Calculated properties

* the gas-phase dissociative ionization e⁻ + SiPh(OMe) → SiPh⁺ + OCH3 + 2 e⁻: B2GP-PLYP-D3(BJ)//ωB97X-D3(BJ) (remark: not checked against measurements) Eth (thermochemical, 0 K) 11.19 eV
* electron-impact fragmentation of Si(SiH3)Cl gas into the positive ion SiCl⁺ and the negative ion SiH3⁻: B2GP-PLYP-D3(BJ)//ωB97X-D3(BJ) (remark: not checked against measurements) Eth (thermochemical, 0 K) 8.41 eV
* dissociative electron capture by gaseous RuHCl3 to give RuHCl2 + Cl⁻: PBE0-D3(BJ)//ωB97X-D3(BJ) (remark: not checked against measurements; a ground state's spin is unsure) Eth (thermochemical, 0 K) -1.10 eV
* the gas-phase dissociative ionization e⁻ + InMe3(thf) → InMe3 + THF⁺ + 2 e⁻, thf: tetrahydrofuran: PBE0-D3(BJ)//ωB97X-D3(BJ) (remark: not checked against measurements) Eth (thermochemical, 0 K) 9.59 eV